Computed values

We ran RPBE//rev-vdW-DF2 on the reaction MoO2Br2* + Al* → MoO2Br* + AlBr* on Mo(110) (remark: this method puts whole depositions too far uphill) and found that its reaction energy E_rxn, non-interacting separate adsorbates is -0.20 eV. We ran r2SCAN+rVV10//rev-vdW-DF2 on the reaction RuO(EtCp)* → RuO* + (EtCp)* on Ru(0001) (remark: this method puts whole depositions too far uphill) and found that its reaction energy E_rxn, non-interacting separate adsorbates is -0.11 eV. We ran rev-vdW-DF2 on the reaction Ni(CH2CHCH2)2* → Ni(CH2CHCH2)(CH2CHCH)* + H* on Si-terminated NiSi2(111) (remark: this method puts whole depositions too far uphill) and found that its reaction energy E_rxn, non-interacting separate adsorbates is 0.16 eV. When the ligand transfer F* + CCl4 → Cl* + CFCl3, which hands Cl to a top Al atom (originally bonded to 3 O and 3 F) on fluorinated α-phase Al2O3(0001) with 15.3 F per square nanometre (1.37 nm² cell) is calculated with r2SCAN+rVV10 (remark: not checked against measurements; a surface atom is also pulled from its site; the product has a lower form), the reaction energy from the separated reactants to the separated products is 2.60 eV and the ΔE_des of the gaseous product is 0.36 eV. When hydrogen transfer from adsorbed SiH2OCH(CH2N(CH3)2)(CH3) to the Cu(111) surface leaving adsorbed SiHOCH(CH2N(CH3)2)(CH3) is calculated with rev-vdW-DF2 (remark: not checked against measurements), the reaction energy E_rxn, non-interacting separate adsorbates is -0.06 eV. We ran r2SCAN+rVV10//rev-vdW-DF2 on CH3N(CH)CH* → CH3NCH* + CH* on Ir(111) (remark: not checked against measurements) and found that its reaction energy E_rxn, non-interacting separate adsorbates is -0.69 eV. When the reaction SiH2Cl* → SiH2* + Cl* (decomposition of an adsorbed fragment; the group's Cl moves to a surface Ge atom that is three or more bonds from its site, and its Si atom bonds to a surface Ge atom that is two bonds from its site) at the two atoms of one dimer (Ge-SiH2Cl and Ge-Cl) on otherwise clean Si(001)-(2×1) with a Ge top layer (2.36 nm² cell) is calculated with RPBE//r2SCAN+rVV10 (remark: not checked against measurements; a state with two lone dangling bonds may have a lower, spin-polarized form), the ΔE_rxn is 0.68 eV. When the reaction PO* → O* + P* on Al/Rh-terminated RhAl(110) is calculated with RPBE//rev-vdW-DF2 (remark: not checked against measurements), the reaction energy E_rxn, non-interacting separate adsorbates is 0.11 eV. When the elementary step Rh(C2H5)(CO)2* + H* → Rh(CO)2* + C2H6* on Rh(111) is calculated with RPBE//rev-vdW-DF2 (remark: this method puts whole depositions too far uphill), the reaction energy E_rxn, non-interacting separate adsorbates is -0.14 eV. We ran r2SCAN+rVV10 on the reaction O-H* + Hf(OtBu)4 → O-Hf(OtBu)3* + tBuOH (Hf(OtBu)4 = tetrakis(tert-butoxo)hafnium) at a full inhibitor layer of (dimethylamino)trimethylsilane (bound by SiMe3(NMe2) + H* → SiC3H9* + C2H7N; 2.8 per nm²) on amorphous SiO2 with 4.1 OH per nm² (1.45 nm² cell) (remark: not checked against measurements; one patch of a glass that a learned potential made; the slab has a lower form) and found that its reaction energy from the separated reactants to the separated products is 0.92 eV. We ran RPBE//rev-vdW-DF2 on the reaction Ni(CH3CH(CH2)CH3)Cl* → NiCl* + CH3CH(CH2)CH3* on Al/Ni-terminated NiAl(110) (remark: this method puts whole depositions too far uphill) and found that its reaction energy E_rxn, non-interacting separate adsorbates is 0.50 eV. When *SiFI2 → *SiI2 + *F on the Co/Si-terminated CoSi(100) facet is calculated with optB88-vdW//rev-vdW-DF2 (remark: not checked against measurements), the reaction energy E_rxn, non-interacting separate adsorbates is 0.24 eV. We ran RPBE//r2SCAN+rVV10 on the reaction Hf(NEtMe)4 → C12H31HfN4* + H* (by C-H scission, on the surface's metal atoms; Hf(NEtMe)4 = tetrakis(ethylmethylamido)hafnium) on clean TiN (100) facet (1.16 nm² cell) (remark: not checked against measurements) and found that its energy change of reaction from isolated reactants to adsorbed products is 2.22 eV. We ran RPBE//r2SCAN+rVV10 on the reaction Hthd → C11H19O2* + H* (in which further bonds part too; Hthd = 2,2,6,6-tetramethyl-3,5-heptanedione (enol)) on clean W(110) surface (1.48 nm² cell) (remark: not checked against measurements; other bonds change too) and found that its energy change of reaction from isolated reactants to adsorbed products is -0.28 eV. When the reaction Ti(CH3NCH2)(N(CH3)2)* → Ti(N(CH3)2)* + CH3NCH2* on Al-terminated γ-TiAl(110) is calculated with RPBE//rev-vdW-DF2 (remark: this method puts whole depositions too far uphill), the reaction energy E_rxn, non-interacting separate adsorbates is 1.35 eV. We ran rev-vdW-DF2//r2SCAN+rVV10 on the etch step (*Si)2GeF2 → the surface without it + GeF2(g) (GeF2 leaving; once the site has reacted with 1 F2; Ge in place of the reacting Si atom) on Si(100)-(2×1), with one F on each dimer atom (1.18 nm² cell) (remark: r2SCAN+rVV10 missed its lab check on desorption) and found that its ΔE to the separated products is 1.75 eV and its ΔE_des of the gaseous product is 0.43 eV. We ran r2SCAN+rVV10//rev-vdW-DF2 on the reaction CuI* + Al* → AlI* + Cu* on Al-terminated θ-CuAl2(001) (remark: this method puts whole depositions too far uphill; the surface itself rearranges) and found that its reaction energy E_rxn, non-interacting separate adsorbates is 0.37 eV.